Calculated properties

1. hexagonal V₄AuSiC₂ (space group #187), (112̄0) face, 5.8 Å film: rMS-RPBEl density of states within about 0.2 eV of the Fermi level 0.815 states/eV per atom
2. trigonal PtNi₂Al₃ (space group #164), (101̄0) face, 7.2 Å film: r²SCAN (remark: doubtful) density of states within about 0.2 eV of the Fermi level 0.440 states/eV per atom
3. MgRuO₄, (001)-cut slab, about 8 Å thick ({101} on the underlying tetragonal axes): r²SCAN density of states within about 0.2 eV of the Fermi level 0.827 states/eV per atom
4. CoPt₃, (111)-cut slab, about 11 Å thick: LDA density of states within about 0.2 eV of the Fermi level 1.530 states/eV per atom, spin polarisation near the Fermi level -42.16 %, largest spin moment on one atom 1.906 μB